{"compound": "SnSi4", "space_group": "Cm", "method": "DFT (PBEsol)", "shortest distance from Sn to its first shell of neighbours [Å]": 2.514, "longest distance from Sn to its first shell of neighbours [Å]": 2.591}
{"compound": "Sr5VCr4O14", "space_group": "No. 164", "method": "PBE+U", "largest spin moment on one atom [μB]": 2.840}